When Zr6InSi in P-6m2 is calculated with DFT-r2SCAN, the density is 6.759 g/cc, the average nearest-neighbour interatomic distance is 3.045 angstrom, the unit cell dimension a is 6.203 angstrom, the cell length c is 5.090 angstrom and the mean distance between the indium site and the 12 closest atoms is 3.101 angstrom. When Ta3AgAu in Cm is calculated with DFT-r2SCAN, the density is 16.06 g/cc, the average nearest-neighbour interatomic distance is 2.810 angstrom, the unit cell dimension a is 14.29 angstrom, the b-axis lattice constant is 4.761 angstrom, the cell length c is 10.52 angstrom and the conventional unit-cell parameter β is 132.8 degrees. We ran DFT-r2SCAN on Zr$_{3}$As$_{4}$ in I$\bar{4}$3d, cubic (under uniaxial strain of -2.4% in the [001] direction) and found that its density is 7.066 g/cc, its average nearest-neighbour interatomic distance is 2.748 angstrom, its minimum distance from As to its nearest neighbors is 2.738 angstrom, its distance from As to its farthest first-shell neighbor is 3.107 angstrom and its average transverse strain is 0.677 %. When Pd$_{4}$Te$_{3}$SeCl$_{8}$ in Cm, monoclinic is calculated with r²SCAN+D3(BJ), the density is 5.234 g/cc, the average nearest-neighbour interatomic distance is 2.492 angstrom, the unit cell dimension a is 13.24 angstrom, the b-axis lattice constant is 7.595 angstrom, the cell length c is 8.382 angstrom and the conventional unit-cell parameter β is 118.2 degrees. We ran DFT-r2SCAN on NiCaSi$_{2}$ in Cmmm, orthorhombic and found that its density is 3.850 g/cc, its average nearest-neighbour interatomic distance is 2.480 angstrom, its unit cell dimension a is 3.923 angstrom, its b-axis lattice constant is 16.66 angstrom, its cell length c is 4.089 angstrom and its shortest Ni nearest-neighbor distance is 2.273 angstrom. We ran DFT-PBEsol on FeTiO$_{3}$ in Pm$\bar{3}$m, cubic (remark: doubtful) and found that its density is 5.295 g/cc, its average nearest-neighbour interatomic distance is 1.962 angstrom, its unit cell dimension a is 3.623 angstrom and its mean distance between the iron site and the 6 closest atoms is 1.812 angstrom. In experiments on FeTiO3 (R-3), the density is 4.72 g/cm³. When In5AgCu in I4mm is calculated with DFT-PBEsol, the density is 8.293 g/cc, the average nearest-neighbour interatomic distance is 2.931 angstrom, the unit cell dimension a is 3.147 angstrom, the cell length c is 30.14 angstrom and the mean distance between the indium site and the 12 closest atoms is 3.176 angstrom. We ran DFT-r2SCAN on CdGePBi in I2$_{1}$2$_{1}$2$_{1}$, orthorhombic and found that its density is 6.320 g/cc, its average nearest-neighbour interatomic distance is 2.530 angstrom, its unit cell dimension a is 5.900 angstrom, its b-axis lattice constant is 6.284 angstrom, its cell length c is 12.05 angstrom and its mean distance between the bismuth site and the 4 closest atoms is 2.795 angstrom. We ran DFT-r2SCAN on ZnCuCoMg in Pmmm, orthorhombic (remark: doubtful: a missing or small moment may come from starting with too little spin, or none) and found that its density is 6.895 g/cc, its average nearest-neighbour interatomic distance is 2.566 angstrom, its unit cell dimension a is 3.390 angstrom, its b-axis lattice constant is 3.854 angstrom, its cell length c is 3.911 angstrom and its mean distance between the cobalt site and the 12 closest atoms is 2.633 angstrom. When In3BN4 in Imm2 is calculated with DFT-HSE06, the density is 6.420 g/cc, the average nearest-neighbour interatomic distance is 1.875 angstrom, the unit cell dimension a is 3.203 angstrom, the b-axis lattice constant is 10.38 angstrom and the cell length c is 6.399 angstrom. When Ru$_{3}$AgNi in Cm, monoclinic is calculated with DFT-PBEsol, the density is 11.54 g/cc, the average nearest-neighbour interatomic distance is 2.548 angstrom, the unit cell dimension a is 8.883 angstrom, the b-axis lattice constant is 2.677 angstrom, the cell length c is 6.591 angstrom and the conventional unit-cell parameter β is 120.4 degrees. When W3Se4 in P63/m is calculated with DFT-r2SCAN, the density is 9.999 g/cc, the average nearest-neighbour interatomic distance is 2.546 angstrom, the unit cell dimension a is 9.987 angstrom, the cell length c is 3.335 angstrom and the mean distance between the tungsten site and the 8 closest atoms is 2.658 angstrom. When Ti5MoSi2 in P-4m2 is calculated with DFT-PBEsol, the density is 5.470 g/cc, the average nearest-neighbour interatomic distance is 2.518 angstrom, the unit cell dimension a is 4.907 angstrom, the cell length c is 4.934 angstrom and the mean distance between the titanium site and the 14 closest atoms is 2.859 angstrom. We ran DFT-HSE06 on Pb$_{5}$Cd$_{3}$O$_{8}$ in Cm, monoclinic and found that its density is 8.524 g/cc, its average nearest-neighbour interatomic distance is 2.180 angstrom, its unit cell dimension a is 10.21 angstrom, its b-axis lattice constant is 9.742 angstrom, its cell length c is 7.393 angstrom and its conventional unit-cell parameter β is 127.3 degrees. We ran DFT-r2SCAN on Ru3PtNiAl5 in P4mm and found that its density is 8.724 g/cc, its average nearest-neighbour interatomic distance is 2.553 angstrom, its unit cell dimension a is 3.004 angstrom, its cell length c is 14.60 angstrom and its mean distance between the platinum site and the 8 closest atoms is 2.669 angstrom. We ran DFT-r2SCAN on CoSr$_{2}$O$_{3}$H in Immm, orthorhombic and found that its density is 5.530 g/cc, its average nearest-neighbour interatomic distance is 2.052 angstrom, its unit cell dimension a is 3.515 angstrom, its b-axis lattice constant is 3.841 angstrom, its cell length c is 12.60 angstrom and its mean distance between the cobalt site and the 6 closest atoms is 1.875 angstrom.